First-principles data

| Formula | System | Functional | Result |
|---|---|---|---|
| gaseous Sc(NH2)⁻ | doublet, anion of: amidoscandium | ωB97X-D3(BJ) | Hirshfeld charge on the Sc atom -0.61 e; Hirshfeld charge on the amido ligand -0.39 e; Hirshfeld spin population on the Sc atom 0.99; Hirshfeld spin population on the amido ligand 0.01 |
| gaseous Sc(OMe)3⁺ | doublet, cation of: trimethoxoscandium | ωB97X-D3(BJ) | Hirshfeld charge on the Sc atom 0.96 e; least positive Hirshfeld charge on one methoxo ligand -0.15 e; most positive Hirshfeld charge on one methoxo ligand 0.34 e; Hirshfeld spin population on the Sc atom 0.01; lowest Hirshfeld spin population on one methoxo ligand 0.01; highest Hirshfeld spin population on one methoxo ligand 0.96 |
| gaseous ScH2 | name: scandium dihydride | ωB97X-D3(BJ) | Hirshfeld charge on the Sc atom 0.49 e; Hirshfeld charge on each H atom -0.25 e; Hirshfeld spin population on the Sc atom 1.00; Hirshfeld spin population on each H atom 0.00 |
| gaseous ScMe⁻ | doublet, anion of: methylscandium | ωB97X-D3(BJ) | Hirshfeld charge on the Sc atom -0.54 e; Hirshfeld charge on the methyl ligand -0.46 e; Hirshfeld spin population on the Sc atom 0.99; Hirshfeld spin population on the methyl ligand 0.01 |
| gaseous Sc(MeCp) | name: (methylcyclopentadienyl)scandium | ωB97X-D3(BJ) | Hirshfeld charge on the Sc atom 0.15 e; Hirshfeld charge on the methylcyclopentadienyl ligand -0.15 e; Hirshfeld spin population on the Sc atom 1.82; Hirshfeld spin population on the methylcyclopentadienyl ligand 0.18 |
| gaseous Sc(OH)2⁻ | singlet, anion of: dihydroxoscandium | ωB97X-D3(BJ) | Hirshfeld charge on the Sc atom -0.31 e; Hirshfeld charge on each hydroxo ligand -0.35 e |
| gaseous ScMe2(OH)⁻ | doublet, anion of: hydroxodimethylscandium | ωB97X-D3(BJ) | Hirshfeld charge on the Sc atom 0.14 e; Hirshfeld charge on each methyl ligand -0.40 e; Hirshfeld charge on the hydroxo ligand -0.35 e; Hirshfeld spin population on the Sc atom 0.89; Hirshfeld spin population on each methyl ligand 0.04; Hirshfeld spin population on the hydroxo ligand 0.02 |
| gaseous Sc(SH)2⁺ | singlet, cation of: bis(sulfanyl)scandium | ωB97X-D3(BJ) | Hirshfeld charge on the Sc atom 1.02 e; Hirshfeld charge on each sulfanyl ligand -0.02 e |